Calculated properties

r²SCAN run on rhombohedral CdGaSbSe [R3m, #160], -2% equibiaxial strain in (0001) finished: cell volume per atom = 28 Å³/atom
HSE06 run on triclinic Zn4Sn3GeN8 [P1, #1] finished: maximum zone-centre phonon frequency ω_max of the modelled cell = 728.9 cm^-1, E_mix (ref. ZnGeN2 and ZnSnN2, both Pna21) = 9.576 meV/atom
r²SCAN run on tetragonal CaFeRuGe2 [I-4m2, #119] finished: frequency of the lowest Γ-point optical mode (negative values denote imaginary frequencies) = 113.6 cm^-1
r²SCAN run on triclinic CuHgInS3 [P1, #1] finished: cell parameter a = 3.989 angstrom, cell length b = 5.680 angstrom, c-axis length = 6.961 angstrom, mass density = 5.780 g cm⁻³, average nearest-neighbor distance ⟨dNN⟩ = 2.369 angstrom, mean S–neighbor distance (4 nearest neighbors) = 2.461 angstrom
HISS run on monoclinic Al4N3P [Pm, #6], -1.5% equibiaxial strain in (001) finished: frequency of the lowest Γ-point optical mode (negative values denote imaginary frequencies) = 170.4 cm^-1
PBEsol run on cubic Li9NSe3 [Pm-3m, #221] finished: elastic stiffness c44 = 39.92 GPa, νH = 0.183, polycrystalline longitudinal sound velocity = 5.634 km/s, polycrystalline transverse sound velocity = 3.509 km/s, Debye temperature from elastic constants = 478.1 K
r2SCAN+D3(BJ)-ATM+SOC run on VWMo2S6Se2 [P1] finished: computed energy band gap = 0.0 eV
SevenNet-l3i5 (machine-learned potential) run on orthorhombic MgHg2O3 [Pmm2, #25] finished: cell volume per atom = 16 Å³/atom
RPA@r2SCAN run on cubic LiTaRuSi [F-43m, #216] finished: enthalpy of formation = -0.5 eV/atom
BEEF-vdW run on LaLuInF7 [Amm2] (remark: doubtful: it includes the strain energy of another functional's geometry) finished: enthalpy of formation = -3.7 eV/atom
rev-vdW-DF2 run on tetragonal Hf2Ge [I4/mcm, #140], +3% strain applied along the [100] axis finished: ΔE vs. the undeformed cell = 11.03 meV/atom, σ_uniaxial (tensile > 0) = 6.099 GPa
HSE06 run on tetragonal Sc4Nb4Sn3Ge [I4mm, #107] finished: enthalpy of formation = -0.6 eV/atom
WC run on cubic MnIn [Pm-3m, #221] (remark: not the ground state) finished: net magnetization = 1.7 μ_B/atom
r²SCAN run on tetragonal Ba2NbSnO6 [P4/mmm, #123] finished: cell volume per atom = 14 Å³/atom
MS1 run on tetragonal MnZnO2 [P-4m2, #115] finished: net magnetization = 1.2 μ_B/atom
B1WC run on Ca2MgBiAs [Cmc21] finished: computed energy band gap = 1.3 eV